Within HSE06 on r2SCAN geometries, an H atom (neighbours Ga at 1.53 Å (which has 3 O); nearest O at 2.48 and 2.49 Å) at an O vacancy holding one H (charge -1; as H on metal; the missing O was bonded to 3 Ga; nearest metals Ga at 1.9 Å, Ga at 2.4 Å, Ga at 2.5 Å, Ga at 2.7 Å and Zn at 3.4 Å) in amorphous InGaZnO4 (cooled at 3 K/ps) (remark: such values missed their lab check, which had only other elements; a learned potential made the glass; it may ionize in a larger cell; metals trap two of the electrons, and in HSE06 such forms are almost never as stable as charge +1) is found to have a ²H quadrupolar coupling constant (C_Q) of 0.091 MHz and an EFG tensor asymmetry of 0.04. Within r²SCAN, a Si dangling bond (backed by two Si and one O) with P in place of the Si near the interface of HfO2/SiO2 on Si(001) (0.6 Å into the Si from interface 1, the upper (001) face of Si against SiO2) (remark: one site in one model; not checked against measurements) is found to have a passivation reaction energy (negative if exothermic) exchanging atoms with black P and Si (Fermi level at mid-gap of Si) of -0.27 eV.